Relaxed structures from a DFT study of interstitial Au at the perfect screw dislocation in Si (Fd-3m)

They can include metastable forms and reference structures, such as a clean host or a free molecule. Learned potentials proposed many of the starting structures, and made any amorphous part.

The defect in the dipole's cell (AuSi576, net moment 1 μB), relaxed in r2SCAN:
577
Lattice="20.3435 -18.8596 1.9249 19.8426 18.8596 -1.9245 0 0 15.3992" pbc="T T T"
Si 28.891 9.813 -0.958
Si 13.285 8.97 -0.694
Si 26.66 9.065 -0.74
Si 13.279 6.613 -0.628
Si 15.506 9.772 -0.553
Si 24.413 13.011 -0.578
Si 17.763 5.876 -0.462
Si 24.44 5.922 -0.534
Si 19.981 6.684 -0.452
Si 19.975 9.04 -0.495
Si 22.196 9.845 -0.538
Si 15.508 12.129 -0.521
Si 22.191 12.203 -0.486
Si 17.725 12.933 -0.446
Si 17.79 3.522 -0.321
Si 17.706 15.288 -0.314
Si 19.916 16.105 -0.292
Si 13.568 -0.453 0.049
Si 15.732 0.364 -0.029
Si 39.059 0.387 0.006
Si 19.849 18.457 -0.046
Si 26.673 -0.39 0.07
Si 5.596 0.443 0.082
Si 24.641 -3.512 0.402
Si 13.503 -2.811 0.361
Si 5.485 2.787 0.36
Si 34.533 3.486 0.398
Si 32.311 2.685 0.541
Si 11.318 -3.701 0.645
Si 26.862 -2.714 0.555
Si 28.753 0.522 0.595
Si 7.717 3.509 0.61
Si 11.306 -6.021 0.719
Si 7.711 5.884 0.705
Si 29.147 -6.668 0.843
Si 30.011 6.664 0.844
Si 30.019 9.025 0.919
Si 9.054 -6.687 1.043
Si 9.927 9.015 0.971
Si 9.926 6.652 1.051
Si 31.371 -5.924 1.192
Si 27.74 3.654 1.225
Si 27.763 5.983 1.156
Si 12.165 9.752 1.193
Si 25.545 9.852 1.228
Si 31.374 -3.556 1.288
Si 14.411 5.843 1.343
Si 25.546 12.216 1.295
Si 6.764 -2.663 1.378
Si 12.204 2.679 1.351
Si 16.633 6.644 1.438
Si 23.322 6.707 1.4
Si 16.628 9 1.387
Si 23.319 9.065 1.369
Si 18.849 9.805 1.43
Si 14.388 12.908 1.395
Si 4.546 -3.486 1.498
Si 33.598 -2.803 1.536
Si 25.554 2.783 1.536
Si 14.425 3.486 1.492
Si 21.102 5.904 1.479
Si 18.843 12.16 1.472
Si 21.06 12.968 1.462
Si 10.286 -0.548 1.605
Si 18.911 2.735 1.637
Si 21.122 3.548 1.613
Si 21.033 15.322 1.603
Si 33.544 -0.46 1.87
Si 23.317 -0.387 1.934
Si 2.196 0.417 1.906
Si 12.405 0.355 1.885
Si 18.982 0.385 1.902
Si 25.478 0.428 1.879
Si 35.748 0.363 1.932
Si 16.776 -0.432 1.953
Si 6.677 -0.339 2.029
Si 19.157 -16.121 2.182
Si 21.368 -15.305 2.203
Si 21.274 -3.543 2.212
Si 16.829 -2.784 2.186
Si 21.347 -12.95 2.334
Si 19.086 -6.7 2.34
Si 14.618 -3.589 2.291
Si 23.484 -2.729 2.261
Si 35.664 2.708 2.271
Si 4.36 3.575 2.286
Si 16.885 -12.215 2.376
Si 23.566 -12.148 2.41
Si 16.875 -9.858 2.426
Si 23.565 -9.79 2.442
Si 19.097 -9.056 2.383
Si 14.63 -5.945 2.421
Si 21.304 -5.896 2.351
Si 14.662 -13.015 2.469
Si 25.789 -6.629 2.517
Si 10.155 -2.772 2.513
Si 12.411 -9.092 2.623
Si 25.785 -8.984 2.58
Si 12.415 -6.743 2.631
Si 28.039 -3.494 2.591
Si 31.153 3.502 2.574
Si 28.026 -5.862 2.707
Si 8.813 2.868 2.656
Si 31.15 5.863 2.702
Si 8.71 0.562 2.933
Si 28.892 9.829 2.897
Si 7.935 -5.866 3.033
Si 28.735 0.611 3.031
Si 11.06 5.848 3.044
Si 32.519 -6.759 3.113
Si 28.897 2.921 3.107
Si 26.653 6.724 3.134
Si 26.66 9.079 3.13
Si 7.947 -3.497 3.154
Si 30.251 -2.771 3.211
Si 11.061 3.482 3.185
Si 13.287 6.625 3.229
Si 13.285 8.984 3.162
Si 24.433 5.934 3.324
Si 15.509 9.775 3.298
Si 22.193 9.839 3.309
Si 15.507 12.131 3.329
Si 24.41 13 3.26
Si 17.757 5.868 3.387
Si 19.976 6.677 3.395
Si 19.972 9.033 3.353
Si 22.189 12.196 3.36
Si 17.725 12.936 3.406
Si 34.723 -3.597 3.452
Si 3.398 -2.717 3.481
Si 15.563 2.699 3.476
Si 17.779 3.512 3.526
Si 24.44 3.58 3.453
Si 17.703 15.291 3.54
Si 36.934 -2.788 3.554
Si 22.231 2.77 3.561
Si 19.913 16.106 3.564
Si 3.243 -0.378 3.82
Si 36.901 -0.435 3.803
Si 26.707 -0.342 3.785
Si 15.607 0.357 3.832
Si 22.259 0.421 3.833
Si 39.099 0.386 3.845
Si 19.847 18.456 3.835
Si 13.381 -0.458 3.933
Si 20.079 -0.404 3.86
Si 5.407 0.437 3.899
Si 32.508 0.368 3.872
Si 22.493 -16.093 4.102
Si 18.037 -15.341 4.142
Si 17.946 -3.57 4.127
Si 20.155 -2.755 4.106
Si 24.63 -3.493 4.247
Si 13.491 -2.802 4.21
Si 30.399 -0.562 4.155
Si 5.472 2.795 4.211
Si 18.009 -12.985 4.28
Si 24.687 -12.931 4.337
Si 20.229 -12.179 4.27
Si 20.22 -9.822 4.31
Si 15.753 -6.725 4.334
Si 22.435 -6.66 4.301
Si 17.97 -5.924 4.259
Si 34.527 3.494 4.254
Si 13.54 -12.235 4.439
Si 15.757 -9.081 4.367
Si 22.442 -9.019 4.352
Si 24.657 -5.854 4.398
Si 26.849 -2.674 4.373
Si 32.306 2.691 4.397
Si 26.91 -12.151 4.508
Si 13.538 -9.883 4.503
Si 26.911 -9.797 4.52
Si 11.259 -3.525 4.459
Si 7.657 3.684 4.496
Si 11.266 -5.899 4.555
Si 7.67 6.002 4.57
Si 29.149 -6.689 4.692
Si 30.015 6.667 4.691
Si 29.141 -9.047 4.766
Si 9.931 9.021 4.821
Si 30.019 9.027 4.766
Si 9.05 -6.667 4.9
Si 9.922 6.664 4.896
Si 31.402 -6.024 5.014
Si 27.783 5.942 5.028
Si 31.415 -3.703 5.079
Si 27.772 3.59 5.107
Si 12.165 9.76 5.059
Si 25.53 9.876 5.079
Si 25.532 12.228 5.15
Si 6.774 -2.695 5.199
Si 12.214 2.649 5.23
Si 14.41 5.831 5.196
Si 16.63 8.997 5.238
Si 23.312 9.07 5.221
Si 14.389 12.906 5.248
Si 4.553 -3.503 5.336
Si 14.434 3.469 5.35
Si 21.095 5.909 5.331
Si 16.633 6.639 5.29
Si 23.311 6.714 5.253
Si 18.852 9.804 5.279
Si 18.848 12.161 5.321
Si 21.067 12.971 5.311
Si 33.6 -2.813 5.377
Si 25.562 2.799 5.381
Si 8.69 0.532 5.454
Si 18.904 2.738 5.487
Si 21.113 3.555 5.466
Si 21.044 15.327 5.451
Si 33.665 -0.455 5.703
Si 6.571 -0.371 5.734
Si 18.966 0.387 5.74
Si 25.6 0.451 5.685
Si 16.777 -0.433 5.764
Si 23.402 -0.374 5.768
Si 2.207 0.415 5.809
Si 35.832 0.361 5.773
Si 12.302 0.324 5.88
Si 19.168 -16.124 6.029
Si 16.825 -2.783 6.03
Si 21.379 -15.313 6.051
Si 14.615 -3.592 6.137
Si 21.279 -3.533 6.064
Si 23.49 -2.716 6.113
Si 35.679 2.702 6.11
Si 4.358 3.574 6.143
Si 21.354 -12.958 6.183
Si 16.885 -12.209 6.228
Si 19.098 -9.05 6.235
Si 19.089 -6.695 6.194
Si 21.308 -5.888 6.203
Si 14.663 -13.01 6.327
Si 23.572 -12.155 6.26
Si 16.877 -9.853 6.278
Si 23.564 -9.8 6.291
Si 14.632 -5.945 6.263
Si 12.407 -9.082 6.446
Si 25.791 -9.02 6.422
Si 12.408 -6.726 6.434
Si 25.783 -6.658 6.358
Si 28.002 -3.513 6.402
Si 8.821 2.755 6.363
Si 31.128 3.492 6.425
Si 28.008 -5.878 6.544
Si 10.165 -2.881 6.506
Si 30.38 -0.591 6.64
Si 31.138 5.859 6.552
Si 28.89 9.823 6.745
Si 10.267 -0.576 6.783
Si 7.919 -5.861 6.892
Si 30.249 -2.898 6.917
Si 11.043 5.846 6.887
Si 32.517 -6.751 6.986
Si 7.917 -3.496 7.033
Si 28.896 2.814 7.006
Si 11.029 3.478 7.007
Si 26.639 6.755 6.958
Si 13.285 8.968 7.012
Si 26.651 9.096 6.967
Si 13.28 6.611 7.076
Si 15.507 9.77 7.147
Si 24.415 13.008 7.124
Si 17.764 5.877 7.241
Si 24.432 5.94 7.17
Si 19.975 9.039 7.207
Si 22.197 9.845 7.164
Si 15.508 12.127 7.179
Si 22.192 12.203 7.215
Si 34.719 -3.599 7.297
Si 3.418 -2.72 7.325
Si 15.581 2.706 7.337
Si 24.442 3.586 7.3
Si 19.982 6.684 7.251
Si 17.726 12.932 7.255
Si 36.928 -2.788 7.408
Si 22.234 2.772 7.407
Si 17.791 3.523 7.384
Si 17.705 15.287 7.386
Si 19.915 16.104 7.409
Si 32.397 0.32 7.576
Si 3.375 -0.377 7.684
Si 20.076 -0.401 7.7
Si 26.612 -0.383 7.686
Si 36.887 -0.439 7.678
Si 15.735 0.366 7.678
Si 22.278 0.42 7.659
Si 39.072 0.386 7.708
Si 19.849 18.456 7.661
Si 13.57 -0.451 7.753
Si 5.598 0.442 7.784
Si 28.713 0.577 7.766
Si 22.49 -16.091 7.965
Si 18.044 -15.338 7.986
Si 17.943 -3.563 7.977
Si 20.155 -2.752 7.956
Si 18.014 -12.984 8.126
Si 20.231 -12.179 8.115
Si 22.433 -6.665 8.15
Si 17.966 -5.919 8.109
Si 24.63 -3.509 8.092
Si 13.505 -2.809 8.062
Si 5.486 2.786 8.061
Si 34.524 3.473 8.087
Si 24.689 -12.931 8.197
Si 20.222 -9.824 8.158
Si 15.752 -9.078 8.218
Si 22.442 -9.021 8.2
Si 15.746 -6.721 8.186
Si 24.655 -5.867 8.241
Si 26.847 -2.704 8.223
Si 32.304 2.649 8.206
Si 13.527 -12.223 8.288
Si 13.524 -9.86 8.35
Si 11.32 -3.698 8.346
Si 7.717 3.509 8.31
Si 26.904 -12.133 8.406
Si 26.907 -9.783 8.397
Si 11.307 -6.016 8.42
Si 7.711 5.884 8.405
Si 29.144 -6.681 8.534
Si 30.018 6.678 8.543
Si 29.143 -9.043 8.617
Si 30.023 9.035 8.62
Si 9.055 -6.679 8.744
Si 9.926 9.017 8.671
Si 9.926 6.653 8.751
Si 31.374 -5.95 8.861
Si 31.381 -3.594 8.916
Si 27.751 3.709 8.908
Si 27.763 6.024 8.855
Si 12.161 9.763 8.895
Si 25.545 9.855 8.943
Si 14.41 5.846 9.047
Si 25.546 12.218 9.003
Si 6.765 -2.664 9.079
Si 12.204 2.68 9.052
Si 16.632 6.646 9.14
Si 23.321 6.712 9.108
Si 16.628 9.002 9.089
Si 23.318 9.069 9.074
Si 18.849 9.806 9.131
Si 14.384 12.909 9.092
Si 4.547 -3.488 9.2
Si 33.591 -2.815 9.221
Si 25.573 2.812 9.223
Si 14.425 3.488 9.195
Si 21.103 5.906 9.185
Si 18.842 12.161 9.174
Si 21.059 12.968 9.163
Si 10.285 -0.547 9.305
Si 18.916 2.737 9.343
Si 21.127 3.55 9.321
Si 21.032 15.321 9.304
Si 33.511 -0.468 9.5
Si 23.357 -0.373 9.634
Si 2.196 0.416 9.61
Si 12.404 0.356 9.586
Si 18.987 0.388 9.617
Si 35.725 0.358 9.603
Si 25.527 0.46 9.56
Si 16.781 -0.43 9.662
Si 6.677 -0.339 9.73
Si 19.159 -16.122 9.882
Si 21.369 -15.306 9.904
Si 21.283 -3.536 9.913
Si 16.832 -2.782 9.89
Si 21.347 -12.951 10.035
Si 19.09 -6.698 10.04
Si 14.62 -3.587 9.993
Si 23.496 -2.718 9.959
Si 35.654 2.702 9.962
Si 4.36 3.576 9.987
Si 16.882 -12.218 10.074
Si 23.565 -12.149 10.11
Si 16.875 -9.86 10.125
Si 23.563 -9.792 10.141
Si 19.098 -9.055 10.083
Si 14.632 -5.941 10.122
Si 21.309 -5.891 10.051
Si 14.658 -13.023 10.163
Si 25.783 -6.637 10.211
Si 10.155 -2.771 10.214
Si 28.805 0.597 10.204
Si 31.17 3.492 10.242
Si 12.415 -9.086 10.323
Si 25.782 -8.99 10.277
Si 12.418 -6.738 10.331
Si 28.01 -3.514 10.255
Si 28.018 -5.877 10.395
Si 8.812 2.869 10.357
Si 31.158 5.854 10.393
Si 8.71 0.563 10.634
Si 28.895 9.827 10.601
Si 7.936 -5.865 10.737
Si 28.926 2.868 10.723
Si 11.059 5.851 10.744
Si 32.51 -6.744 10.812
Si 30.244 -2.865 10.823
Si 26.666 9.07 10.843
Si 7.947 -3.496 10.856
Si 11.06 3.485 10.885
Si 13.284 6.635 10.931
Si 26.666 6.709 10.852
Si 13.28 8.996 10.865
Si 24.441 5.932 11.028
Si 15.506 9.78 10.998
Si 22.192 9.839 11.013
Si 15.502 12.137 11.03
Si 24.41 13.001 10.965
Si 34.717 -3.596 11.143
Si 17.756 5.87 11.088
Si 19.976 6.678 11.098
Si 19.972 9.034 11.055
Si 22.189 12.197 11.062
Si 17.721 12.94 11.106
Si 3.397 -2.718 11.182
Si 15.564 2.699 11.176
Si 17.78 3.514 11.228
Si 24.461 3.578 11.154
Si 17.697 15.295 11.239
Si 36.927 -2.786 11.25
Si 30.439 -0.594 11.291
Si 22.251 2.768 11.265
Si 19.908 16.108 11.262
Si 26.866 -0.328 11.425
Si 3.243 -0.378 11.523
Si 36.868 -0.434 11.493
Si 15.604 0.357 11.534
Si 22.305 0.419 11.545
Si 32.524 0.361 11.54
Si 39.077 0.385 11.542
Si 19.835 18.458 11.531
Si 13.379 -0.458 11.634
Si 20.112 -0.402 11.567
Si 5.407 0.438 11.6
Si 22.494 -16.093 11.803
Si 18.03 -15.345 11.839
Si 17.954 -3.568 11.829
Si 20.166 -2.753 11.808
Si 24.653 -3.483 11.941
Si 13.49 -2.802 11.911
Si 5.472 2.797 11.912
Si 18.006 -12.988 11.978
Si 24.688 -12.93 12.037
Si 20.227 -12.179 11.969
Si 20.221 -9.82 12.01
Si 15.756 -6.724 12.034
Si 22.442 -6.655 12.001
Si 17.974 -5.923 11.959
Si 34.516 3.485 11.95
Si 13.543 -12.237 12.134
Si 15.759 -9.081 12.066
Si 22.445 -9.015 12.052
Si 24.668 -5.848 12.096
Si 26.881 -2.661 12.063
Si 32.291 2.679 12.085
Si 26.911 -12.148 12.208
Si 13.54 -9.884 12.201
Si 26.912 -9.793 12.22
Si 11.258 -3.525 12.16
Si 7.657 3.687 12.196
Si 11.266 -5.9 12.256
Si 7.67 6.006 12.27
Si 29.146 -6.678 12.391
Si 30.026 6.646 12.389
Si 29.142 -9.039 12.465
Si 9.93 9.03 12.521
Si 30.021 9.011 12.465
Si 9.051 -6.668 12.602
Si 9.922 6.671 12.596
Si 31.392 -5.99 12.714
Si 27.816 5.866 12.725
Si 31.41 -3.656 12.773
Si 27.828 3.474 12.804
Si 12.158 9.783 12.761
Si 25.533 9.87 12.785
Si 6.773 -2.694 12.899
Si 12.213 2.65 12.929
Si 14.409 5.833 12.893
Si 16.628 9 12.937
Si 23.315 9.066 12.922
Si 25.533 12.224 12.852
Si 4.552 -3.502 13.038
Si 14.432 3.47 13.047
Si 21.097 5.907 13.031
Si 16.631 6.641 12.989
Si 23.316 6.709 12.955
Si 18.85 9.806 12.979
Si 18.846 12.163 13.02
Si 14.385 12.913 12.951
Si 21.065 12.973 13.011
Si 33.604 -2.816 13.077
Au 29.118 0.285 13.09
Si 25.589 2.781 13.08
Si 21.041 15.329 13.149
Si 8.69 0.533 13.154
Si 18.908 2.736 13.185
Si 21.119 3.552 13.163
Si 33.62 -0.468 13.41
Si 6.571 -0.37 13.434
Si 18.971 0.385 13.434
Si 25.728 0.441 13.388
Si 16.78 -0.435 13.46
Si 23.486 -0.379 13.47
Si 2.198 0.416 13.506
Si 35.797 0.359 13.471
Si 12.298 0.325 13.579
Si 19.161 -16.125 13.728
Si 21.374 -15.314 13.749
Si 16.825 -2.785 13.728
Si 14.615 -3.594 13.836
Si 21.294 -3.53 13.764
Si 23.514 -2.72 13.815
Si 35.667 2.701 13.81
Si 4.357 3.575 13.842
Si 21.353 -12.957 13.882
Si 16.881 -12.213 13.927
Si 19.099 -9.051 13.935
Si 19.093 -6.694 13.893
Si 21.314 -5.887 13.903
Si 14.659 -13.016 14.024
Si 23.572 -12.153 13.959
Si 16.877 -9.855 13.977
Si 23.567 -9.797 13.991
Si 14.631 -5.948 13.962
Si 12.407 -9.09 14.145
Si 25.794 -9.014 14.122
Si 12.407 -6.732 14.133
Si 25.788 -6.651 14.06
Si 28.009 -3.495 14.112
Si 8.821 2.756 14.063
Si 31.125 3.457 14.134
Si 28.014 -5.864 14.247
Si 10.163 -2.882 14.206
Si 31.134 5.834 14.258
Si 10.265 -0.576 14.483
Si 7.918 -5.862 14.593
Si 30.262 -2.904 14.65
Si 11.042 5.848 14.585
Si 26.657 6.712 14.646
Si 32.504 -6.719 14.695
Si 7.916 -3.497 14.733
Si 11.029 3.48 14.706
Si 28.936 2.658 14.766
Si 30.419 -0.611 14.896
Si 34.715 -3.593 15.005
Si 3.415 -2.717 15.023
Si 15.58 2.705 15.032
Si 24.452 3.567 14.998
Si 36.925 -2.784 15.11
Si 22.239 2.765 15.102
Si 22.296 0.413 15.34
Si 3.372 -0.375 15.38
Si 20.086 -0.405 15.386
Si 36.869 -0.435 15.377
Si 32.478 0.363 15.359
Si 22.488 -16.09 15.663
Si 18.037 -15.341 15.686
Si 17.943 -3.565 15.674
Si 20.156 -2.755 15.651
Si 18.011 -12.986 15.826
Si 20.23 -12.181 15.814
Si 17.964 -5.922 15.807
Si 24.689 -12.929 15.896
Si 20.222 -9.825 15.857
Si 15.749 -9.084 15.917
Si 22.443 -9.022 15.9
Si 15.744 -6.726 15.885
Si 22.435 -6.666 15.851
Si 24.658 -5.869 15.945
Si 13.523 -12.237 15.989
Si 13.521 -9.87 16.05
Si 26.905 -12.128 16.106
Si 26.909 -9.777 16.098
Si 29.145 -9.033 16.319
